Simulation summary

Task: estimate the r2SCAN result for amorphous InGaZnO$_4$ (quenching rate = 3 K/ps) with one O atom replaced by N (charge -1, as a nitride ion, with N bonded to Ga at 1.84 Å, Zn at 1.92 Å, Zn at 2.01 Å, In at 2.14 Å) (remark: a learned potential made the glass).
Answer: highest defect-mode frequency in the harmonic, fixed-host approximation 708 cm⁻¹ and Bader charge on that N atom -1.55 e